Simulation summary

AlY3O (space group Pm-3m)
functional: DFT (PBEsol)
bulk modulus: 91 GPa

Zn2GeSiAs4 (space group I-4)
functional: MACE-MPA-0 (machine-learned potential)
bulk modulus: 68 GPa